r2SCAN run on GdIrBN (space group #129) finished: formation energy from the elements = -1.25 eV/atom